{"formula": "MgV2Ga4", "sg": "I4/mmm", "xc": "hybrid DFT (HSE06)", "density of states within about 0.2 eV of the Fermi level [states/eV per atom]": 0.301}
{"formula": "monoclinic TaPt2Se4Te2", "sg": "C2/m", "xc": "rev-vdW-DF2", "density of states within about 0.2 eV of the Fermi level [states/eV per atom]": 0.733}
{"formula": "tetragonal WRu2Ni", "sg": "P4/mmm", "case": "+2% uniaxial strain parallel to [001]", "xc": "WC", "density of states within about 0.2 eV of the Fermi level [states/eV per atom]": 0.631, "mean Fermi velocity [10⁵ m/s]": 4.350}
{"formula": "tetragonal RuPdZn2", "sg": "P4/mmm", "xc": "DFT-PBEsol", "density of states within about 0.2 eV of the Fermi level [states/eV per atom]": 0.864, "mean Fermi velocity [10⁵ m/s]": 3.435, "shear modulus (Hill average) [GPa]": 68.69, "Young's modulus (Hill average) [GPa]": 183.9, "elastic constant C11 [GPa]": 309.8, "elastic constant C12 [GPa]": 85.07}
{"formula": "rhombohedral Pd3Se2", "sg": "R32", "xc": "DFT (r2SCAN)", "density of states within about 0.2 eV of the Fermi level [states/eV per atom]": 0.364}
{"formula": "famatinite Cu3SbS4", "sg": "I-42m", "case": "+2% uniaxial strain parallel to [100]", "xc": "AM05", "density of states within about 0.2 eV of the Fermi level [states/eV per atom]": 0.265, "energy relative to the unstrained cell [meV/atom]": 1.276, "uniaxial stress, positive in tension [GPa]": 1.015}
{"formula": "NbPtAl2", "sg": "P4/mmm", "case": "+1.5% uniaxial strain along [001], other dimensions held", "xc": "HISS", "density of states within about 0.2 eV of the Fermi level [states/eV per atom]": 0.345, "mean Fermi velocity [10⁵ m/s]": 5.503}
{"formula": "HfV2CN2", "sg": "I4mm", "xc": "optPBE-vdW", "density of states within about 0.2 eV of the Fermi level [states/eV per atom]": 0.602}
{"formula": "tetragonal TiZn2Si", "sg": "P4/mmm", "case": "under biaxial strain of -1% in the (001) plane", "xc": "hybrid DFT (HSE06)", "density of states within about 0.2 eV of the Fermi level [states/eV per atom]": 0.211, "mean Fermi velocity [10⁵ m/s]": 8.352, "energy relative to the unstrained cell [meV/atom]": 2.633, "mean in-plane stress, positive in tension [GPa]": -3.011}
{"formula": "Hf4AgC2S", "sg": "P-6m2", "xc": "BEEF-vdW", "density of states within about 0.2 eV of the Fermi level [states/eV per atom]": 0.488}
{"formula": "monoclinic PtTe5", "sg": "P2/m", "case": "sheared by +3.38% between the [010] and [100] axes", "xc": "HSEsol", "density of states within about 0.2 eV of the Fermi level [states/eV per atom]": 0.140, "energy relative to the unstrained cell [meV/atom]": 3.948, "shear stress [GPa]": 1.406}
{"formula": "monoclinic TaAu5", "sg": "C2/m", "xc": "DFT-PBEsol", "density of states within about 0.2 eV of the Fermi level [states/eV per atom]": 0.449, "shear modulus (Hill average) [GPa]": 39.04, "Young's modulus (Hill average) [GPa]": 109.2, "Poisson's ratio (Hill average)": 0.398, "longitudinal speed of sound in a polycrystal [km/s]": 3.496, "transverse speed of sound in a polycrystal [km/s]": 1.439}
{"formula": "orthorhombic Sc2Co2Al", "sg": "Immm", "xc": "WC", "density of states within about 0.2 eV of the Fermi level [states/eV per atom]": 0.805}
{"formula": "tetragonal NbMoN", "sg": "P4/nmm", "case": "(001)-plane biaxial strain: +2%, cell clamped out of plane", "xc": "r2SCAN+rVV10", "density of states within about 0.2 eV of the Fermi level [states/eV per atom]": 0.327, "energy relative to the unstrained cell [meV/atom]": 22.66, "mean in-plane stress, positive in tension [GPa]": 14.03}
{"formula": "HfAuAl", "sg": "P63/mmc", "xc": "AM05", "density of states within about 0.2 eV of the Fermi level [states/eV per atom]": 0.733}
{"formula": "hexagonal Mn3SnGe2", "sg": "P6/mmm", "xc": "TM", "density of states within about 0.2 eV of the Fermi level [states/eV per atom]": 0.412, "spin polarisation near the Fermi level [%]": -26.18, "largest spin moment on one atom [μB]": 2.108}
{"formula": "InSn2", "sg": "C2/m", "xc": "optB86b-vdW", "density of states within about 0.2 eV of the Fermi level [states/eV per atom]": 0.531, "mean Fermi velocity [10⁵ m/s]": 10.71}
{"formula": "MoCrB2", "sg": "Amm2", "xc": "DFT (r2SCAN)", "density of states within about 0.2 eV of the Fermi level [states/eV per atom]": 0.525, "mean Fermi velocity [10⁵ m/s]": 4.401}
{"formula": "orthorhombic NiZnAl", "sg": "Pmmm", "xc": "DFT (LDA)", "density of states within about 0.2 eV of the Fermi level [states/eV per atom]": 0.360, "mean Fermi velocity [10⁵ m/s]": 7.379}
{"formula": "trigonal Au2Cd3", "sg": "P-3m1", "xc": "DFT (r2SCAN)", "density of states within about 0.2 eV of the Fermi level [states/eV per atom]": 0.327}
{"formula": "orthorhombic Ga2AlNSb2", "sg": "Imm2", "xc": "TASK", "density of states within about 0.2 eV of the Fermi level [states/eV per atom]": 0.074}
{"formula": "cubic SrCu2", "sg": "Fd-3m", "xc": "WC", "density of states within about 0.2 eV of the Fermi level [states/eV per atom]": 0.679}
{"formula": "orthorhombic ordered Hf0.5Ti0.5PdW", "sg": "Imm2", "xc": "hybrid DFT (HSE06)", "density of states within about 0.2 eV of the Fermi level [states/eV per atom]": 0.526}
{"formula": "tetragonal Ag2Au", "sg": "I4/mmm", "xc": "HLE17", "density of states within about 0.2 eV of the Fermi level [states/eV per atom]": 0.241, "mean Fermi velocity [10⁵ m/s]": 12.76}